Simulation summary

Compound  System  Functional  Remark  Result
(0001)-oriented graphite  one impact of a neutral 36 eV Ar atom, incident along the normal, aimed at a point 0.1 Å from the middle of the widest gap between the top atoms, on a line that passes 1.32 Å from C at the top and 1.36 Å from C at the top, slab at 0 K  r²SCAN molecular dynamics  not checked against measurements; one trajectory, not a mean  reflected Ar kinetic energy 3.94 eV; reflected Ar energy as a percentage of its incident energy 10.9 %; θ_out of reflected Ar w.r.t. the surface normal 3 °; Ar scattering angle on reflection (0 = undeflected) 177 °
fluorinated m-HfO2(-111) (18.3 F/nm²)  one impact of a neutral 35 eV Ar atom, incident along the normal, on a line that passes 1.14 Å from F 1.0 Å above the top and 1.30 Å from Hf 0.5 Å below the top, slab at 0 K  r²SCAN molecular dynamics  not checked against measurements; one trajectory, not a mean  reflected Ar kinetic energy 4.75 eV; reflected Ar energy as a percentage of its incident energy 13.6 %; θ_out of reflected Ar w.r.t. the surface normal 15 °; Ar scattering angle on reflection (0 = undeflected) 165 °
rearranged form of amorphous SiO2 with F  one impact of a neutral 25 eV Ar atom, incident along the normal, aimed at a point 0.1 Å from the middle of the widest gap between the top atoms, on a line that passes 1.84 Å from F 0.5 Å below the top and 1.56 Å from O 1.2 Å below the top, slab at 0 K  r²SCAN molecular dynamics  not checked against measurements; the total energy wasn't well conserved; one trajectory, not a mean; a learned potential made the glass  reflected Ar kinetic energy 0.55 eV; reflected Ar energy as a percentage of its incident energy 2.2 %